First-principles data

thermal ALD of Mo on Mo(110) from MoF6, then (CH3)2NNH2 (doses: 10 Pa for 2 s then 100 Pa for 10 s, with 5 s purges) was studied in a mean-field microkinetic model on r2SCAN+rVV10//rev-vdW-DF2 (worse than guessing on published processes) (remark: this model missed its lab check; no growth of Mo, with solid MoF3 favoured; that may be false, as this functional puts deposition too far uphill), where its net Mo growth per cycle (100 °C) equals 0.00 atoms/nm², its net Mo growth per cycle (200 °C) equals 0.00 atoms/nm², its net Mo growth per cycle (300 °C) equals 0.00 atoms/nm² and its net Mo growth per cycle (400 °C) equals 0.00 atoms/nm².